HISS run on Ni3CuAl2 (Cmmm), neutral Ni vacancy (next to 6 Al, 2 Cu and 4 Ni), 36 atoms per supercell finished: electronic DOS in a window of about ±0.4 eV centered on the Fermi energy = 0.280 states/eV per atom